Simulation summary

compound & system & theory & remark & transition level above valence band of 4H-SiC (+2/+1) [eV] & transition level above valence band of 4H-SiC (+1/0) [eV] \\
\hline
interstitial O defect in the near-interface region of a SiO$_2$/4H-SiC(11$\bar{2}$0) stack & distance to interface 2 = 1.0 Å, in a-SiO$_2$, CN(Si) = 2 at q = +2, CN(Si) = 2 at q = -2 & r2SCAN meta-GGA & one site in one model; includes a wider rearrangement of the stack; the defect moves or rebonds away from this site; its depth differs with its charge; the same calculation in HSE06 missed its lab check & 1.38 & 1.94 \\